| crystal | case | functional | harm. freq. [cm^-1] |
|---|---|---|---|
| monoclinic hafnium(IV) oxide | (H_i + C_O) complex, charge +3, at a 3-fold site of O, C1 symmetry, local vibrational mode: the highest of 5, mainly a stretch of C-H | PBEsol at r2SCAN's lattice | 3032 |